Computed values

## hexagonal La<sub>2</sub>O<sub>3</sub> (space group P-3m1), H<sub>i</sub>, charge 0, spin 1/2, about D3d symmetry, nucleus: La with 7 O at 2.35 to 2.75 Å, 4.81 Å from the atom with the most spin, mean of 6 alike
HSE06 hybrid DFT results
remark: this charge is never the stable one; the isotropic part lacks core polarization
principal ¹³⁹La hyperfine value (smallest in size): 17.8 MHz
principal ¹³⁹La hyperfine value (middle in size): 17.9 MHz
principal ¹³⁹La hyperfine value (largest in size): 27.9 MHz